Calculated properties

formula  system  theory  remark  mean reaction energy per molecule [eV]
wz-CoO(0001) with 5.7 bridging OH nm⁻², as a model of the native oxide on cobalt  full inhibitor layer of trimethoxy(propyl)silane (bound by Si(nPr)(OMe)3 + H* → SiC5H13O2* + CH4O), 1.40 nm² surface unit cell, packing density 2.8 molecules/nm²  r2SCAN+rVV10  this method missed its lab check on layers' densities and losses  -1.00
bare TiN(100)  full inhibitor layer of phenylphosphonic acid (bound by PhPO3H2 → PC6H6O3* + ½ H2), 1.78 nm² cell, 4.5 molecules per nm²  optB88-vdW//r2SCAN+rVV10  r2SCAN+rVV10 missed its lab check on layers' densities and losses; its electronic state is in doubt  -3.40
OH-terminated amorphous HfO2 (6.7 OH nm⁻²)  full inhibitor layer of (dimethylamino)dimethyl(octyl)silane (bound by SiMe2(nOct)(NMe2) + H* → SiC10H23* + C2H7N), 1.19 nm² surface unit cell, packing density 2.5 molecules/nm²  optB88-vdW//r2SCAN+rVV10  r2SCAN+rVV10 missed its lab check on layers' densities and losses; one patch of a glass that a learned potential made; sensitive to the site; this layer may not form  -1.41
bare Mo(110)  full inhibitor layer of iodoethane (bound by EtI → C2H5* + I*), 1.54 nm² cell, 2.6 molecules per nm²  RPBE//r2SCAN+rVV10  r2SCAN+rVV10 missed its lab check on layers' densities and losses  -1.95
distorted cubic TaN(100), bare  full inhibitor layer of aniline (bound by aniline → C6H6N* + ½ H2), 1.54 nm² surface unit cell, packing density 3.9 molecules/nm²  optB88-vdW//r2SCAN+rVV10  r2SCAN+rVV10 missed its lab check on layers' densities and losses; its electronic state is in doubt  -1.88
GaN(0001), with OH on three in four of the top Ga atoms and H2O on the rest  full inhibitor layer of aniline (bound by aniline + OH* → C6H6N* + H2O), 1.05 nm² cell, 2.9 molecules per nm²  ωB97M-V//r2SCAN+rVV10  r2SCAN+rVV10 missed its lab check on layers' densities and losses; sensitive to the site; some protons have moved; the slab has a lower form; this layer may not form  -0.05
clean tungsten (110) surface  full inhibitor layer of aniline (bound by aniline → C6H6N* + ½ H2), 1.48 nm² surface unit cell, packing density 2.7 molecules/nm²  optB88-vdW//r2SCAN+rVV10  r2SCAN+rVV10 missed its lab check on layers' densities and losses  -2.23
disordered RuO2 adlayer on Ru(0001) with surface OH coverage of 3.8 per nm² (model of native RuOx on Ru)  full inhibitor layer of pyridine (bound by pyridine → pyridine*), 1.57 nm² surface unit cell, packing density 1.9 molecules/nm²  rev-vdW-DF2//r2SCAN+rVV10  r2SCAN+rVV10 missed its lab check on layers' densities and losses; its electronic state is in doubt; one more molecule would fit; one patch of a glass that a learned potential made  -1.31